Computed values

We ran ωB97M(2)//PBE0-D3(BJ) on the gas-phase reaction GeCl3(OCH2CF3) → GeCl3 + OCH2CF3 (remark: not checked against measurements) and found that its bond dissociation enthalpy at 298 K is 367.2 kJ/mol.

We ran CCSD(T)//PBE0-D3(BJ) on the gas-phase reaction SnF(OH)3 → SnF(OH)2 + OH (remark: not checked against measurements) and found that its bond dissociation enthalpy at 298 K is 372.6 kJ/mol.

We ran ωB97M(2)//PBE0-D3(BJ) on the gas-phase reaction CoF → Co + F and found that its bond dissociation enthalpy at 298 K is 425.9 kJ/mol.

When the gas-phase reaction AuCl(CO) → AuCl + CO is calculated with PBE0-D3(BJ) (remark: this method missed its lab check), the bond dissociation enthalpy at 298 K is 231.6 kJ/mol and the entropy of reaction, ΔS_rxn (T = 298 K, P = 1 bar) is 152 J/(mol K).

We ran ωB97M-V//PBE0-D3(BJ) on the gas-phase reaction AsMe2(OtBu) → AsMe2 + OtBu (remark: not checked against measurements) and found that its bond dissociation enthalpy at 298 K is 301.7 kJ/mol, its reaction Gibbs free energy at 298 K and 1 bar is 248 kJ/mol, its reaction Gibbs free energy at 500 K and 1 bar is 210 kJ/mol and its reaction Gibbs free energy at 700 K and 1 bar is 172 kJ/mol.

When the gas-phase reaction SiCl3I → SiCl2I + Cl is calculated with ωB97M(2)//PBE0-D3(BJ), the bond dissociation enthalpy at 298 K is 445.0 kJ/mol.

When the gas-phase reaction Rh(iPr-amd)(C2H4)2 → Rh(iPr-amd)(C2H4) + C2H4 (iPr-amd: N,N'-diisopropylacetamidinato) is calculated with ωB97M(2)//PBE0-D3(BJ) (remark: not checked against measurements), the bond dissociation enthalpy at 298 K is 162.9 kJ/mol.

When the gas-phase reaction Sn(NMe2)(OH)3 → Sn(OH)3 + NMe2 is calculated with CCSD(T)//PBE0-D3(BJ) (remark: not checked against measurements), the bond dissociation enthalpy at 298 K is 260.0 kJ/mol.

We ran ωB97M-V//PBE0-D3(BJ) on the gas-phase reaction InCl2(NHtBu) → InCl2 + NHtBu (remark: not checked against measurements) and found that its bond dissociation enthalpy at 298 K is 267.7 kJ/mol, its reaction Gibbs free energy at 298 K and 1 bar is 213 kJ/mol, its reaction Gibbs free energy at 500 K and 1 bar is 173 kJ/mol and its reaction Gibbs free energy at 700 K and 1 bar is 134 kJ/mol.

We ran ωB97M-V//PBE0-D3(BJ) on the gas-phase reaction NbCl5(OH2) → NbCl5 + H2O (remark: not checked against measurements) and found that its bond dissociation enthalpy at 298 K is 65.3 kJ/mol, its reaction Gibbs free energy at 298 K and 1 bar is 27 kJ/mol, its reaction Gibbs free energy at 500 K and 1 bar is 2 kJ/mol and its reaction Gibbs free energy at 700 K and 1 bar is -22 kJ/mol.

We ran ωB97M-V//PBE0-D3(BJ) on the gas-phase reaction Ta(OH)5 → Ta(OH)4 + OH (remark: not checked against measurements) and found that its bond dissociation enthalpy at 298 K is 465.9 kJ/mol, its reaction Gibbs free energy at 298 K and 1 bar is 417 kJ/mol, its reaction Gibbs free energy at 500 K and 1 bar is 383 kJ/mol and its reaction Gibbs free energy at 700 K and 1 bar is 350 kJ/mol.

When the gas-phase reaction SnCl3(hfac) → SnCl3 + hfac (hfac: hexafluoroacetylacetonato) is calculated with ωB97M-V//PBE0-D3(BJ) (remark: not checked against measurements), the bond dissociation enthalpy at 298 K is 294.5 kJ/mol, the reaction Gibbs free energy at 298 K and 1 bar is 232 kJ/mol, the reaction Gibbs free energy at 500 K and 1 bar is 187 kJ/mol and the reaction Gibbs free energy at 700 K and 1 bar is 143 kJ/mol.

When the gas-phase reaction Hf(NMe2)2(OiPr)2 → Hf(NMe2)(OiPr)2 + NMe2 is calculated with r2SCAN-D4//PBE0-D3(BJ) (remark: not checked against measurements), the bond dissociation enthalpy at 298 K is 351.9 kJ/mol.

We ran r2SCAN-D4//PBE0-D3(BJ) on the gas-phase reaction Al(OMe)3 → Al(OMe)2 + OMe (remark: not checked against measurements) and found that its bond dissociation enthalpy at 298 K is 443.5 kJ/mol.

We ran r2SCAN-D4//PBE0-D3(BJ) on the gas-phase reaction Hf(NMe2)3(acac) → Hf(NMe2)2(acac) + NMe2 (acac: acetylacetonato) (remark: not checked against measurements) and found that its bond dissociation enthalpy at 298 K is 279.1 kJ/mol.

We ran r2SCAN-D4//PBE0-D3(BJ) on the gas-phase reaction Al(SiH3)Cl2 → AlCl2 + SiH3 (remark: not checked against measurements) and found that its bond dissociation enthalpy at 298 K is 271.6 kJ/mol.